Simulation summary

Crystal & Symmetry & Case & Theory & Remark & Result \\
\hline
PbZrO3 & Pbam & Er on Zr's site, with the pure elements as reservoirs & hybrid DFT (HSE06) & a hybrid suits this metal reservoir poorly; the guest's 4f shell is frozen; not checked against measurements & defect formation energy E^f for a mid-gap Fermi level 1.08 eV; favored charge state for the Fermi level at the gap center -1 e; formation energy at the VBM for charge state -1 3.02 eV \\
hydrogen-terminated Si(001)-2×1 surface with one carbon atom on the nearest equivalent top-layer site that is not bonded to the reacting site & - & reaction H* + H* → H2(g) (recombinative desorption) at neighbouring atoms of two dimers in one row (Si-H and Si-H), 2.36 nm² slab cell & r2SCAN+rVV10 & this method missed its lab check on barriers & reaction barrier 2.34 eV; reverse barrier from the adsorbed products 0.11 eV; ΔE‡_overall, largest rise from any state to a subsequent one, desorption step included 2.34 eV \\
InGaZnO$_{4}$ (amorphous) & - & O atom (bonded to 3 In and 1 Zn; 3.17 Å from the defect) at an O vacancy (charge 0; the missing O was bonded to 1 In, 1 Ga and 1 Zn; nearest metals In at 1.6 Å, Ga at 1.7 Å, Zn at 2.2 Å, Zn at 3.0 Å and Ga at 3.6 Å) & HSE06 on r2SCAN geometries & such values missed their lab check; a learned potential made the glass & ¹⁷O QCC (C_Q) -2.83 MHz \\
gas-phase dissociative electron attachment e⁻ + Ni(EtCp)H → NiH⁻ + EtCp & - & - & ωB97M-V//ωB97X-D3(BJ) & not checked against measurements; a ground state's spin is unsure & thermochemical onset at 0 K 2.32 eV \\
wurtzite CdS & P63mc & interstitial Al & r2SCAN+rVV10 & the guest may have taken a host atom's site & nearest-neighbor Al-S distance (charge state +3) 2.23 angstrom; nearest-neighbor Al-S distance (charge state +2) 2.26 angstrom; nearest-neighbor Al-S distance (charge state +1) 2.30 angstrom \\
gaseous MoCp(allyl)(CO)2⁺ & - & doublet, cation of: (allyl)dicarbonyl(cyclopentadienyl)molybdenum & ωB97X-D3(BJ) & - & Hirshfeld charge of the molybdenum atom 0.49 e; Hirshfeld partial charge on the cyclopentadienyl (Cp) ligand 0.26 e; allyl Hirshfeld charge 0.11 e; Hirshfeld charge per carbonyl ligand 0.07 e; Hirshfeld spin density on Mo 0.70; total Hirshfeld spin population of the C5H5 fragment 0.05 \\
Si & - & gold–aluminum defect pair (AuSi–AlSi), total magnetic moment 1 μB for q = -1 and 0 μB for q = -2 & DD-r2SCAN & from an extrapolated curve; such barriers missed their lab check, and real ones can be far lower & classical barrier to hole trapping by the defect in charge state -2, from configuration-coordinate curves 1.67 eV \\
H$_{3}$PO$_{4}$-assisted hydrolysis of the Si–N bond in the silicon nitride cluster model Si(OH)$_{3}$-NHSiH$_{3}$ in aqueous solution & - & 3 additional explicit water molecules, 1 M etchant, associative mechanism & ωB97M-V/SMD//B3LYP-D4 & this method missed its lab check; ωB97M-V's Si-N barriers are far below those from measured etch rates & in vacuo electronic energy contribution to the free energy of activation at 25 °C -63.5 kJ/mol; implicit-solvent correction to the activation free energy at 25 °C 27.4 kJ/mol; zero-point correction to the Gibbs free energy barrier at 25 °C 17.3 kJ/mol; thermal enthalpy term in the activation free energy at 25 °C -3.8 kJ/mol; entropic barrier −TΔS‡ at 25 °C 63.3 kJ/mol \\